{"formula": "PtAuIn4", "sg": "P4/mmm", "xc": "DFT (r2SCAN)", "heat of formation [eV/atom]": -0.5}
{"formula": "NaCrTiO4", "sg": "P2/m", "xc": "DFT (LDA)", "heat of formation [eV/atom]": -2.6}
{"formula": "ScVCrH7", "sg": "Cmcm", "xc": "DFT (r2SCAN)", "heat of formation [eV/atom]": -0.3}
{"formula": "BaAuPb", "sg": "P-62m", "xc": "DFT (PBE)", "heat of formation [eV/atom]": -0.6}